According to a collision-limit estimate on ωB97M(2)//PBE0-D3(BJ), the gas-phase reaction Co(MeCp)2 → Co(MeCp) + MeCp (remark: not checked against measurements; far from the other functionals; a ground state's spin is unsure) has an upper bound on log10(k∞/s⁻¹) at 200 °C of -30.6, an upper bound on log10(k∞/s⁻¹) at 300 °C of -21.7 and an upper bound on log10(k∞/s⁻¹) at 400 °C of -15.4.